Calculated properties

[harmonic transition-state theory on RPBE//rev-vdW-DF2] protonation of adsorbed acac by CH3OH* to form Hacac* and CH3O* on Ru(10-11), Hacac: acetylacetone (enol), acac: acetylacetonate: log10 of the forward rate coefficient in s⁻¹ per surface site at 200 °C, for unit coverages of the reactants = 7.0, log10 of the forward rate coefficient in s⁻¹ per surface site at 300 °C, for unit coverages of the reactants = 7.9, log10 of the forward rate coefficient in s⁻¹ per surface site at 400 °C, for unit coverages of the reactants = 8.6, base-10 logarithm of the per-site reverse rate constant in s⁻¹ at 300 °C and unit coverages = 8.8
[harmonic transition-state theory on rev-vdW-DF2] Al(CH3)3F* → Al(CH3)3* + F* on Mo(321) (remark: this method missed its lab check on barriers; a bond is so stretched that an adsorbate may be little more than its pieces; only an estimate, as no saddle converged): base-10 logarithm of the forward reaction rate constant in s⁻¹ at 200 °C = 9.1, base-10 logarithm of the forward reaction rate constant in s⁻¹ at 300 °C = 9.9, base-10 logarithm of the forward reaction rate constant in s⁻¹ at 400 °C = 10.4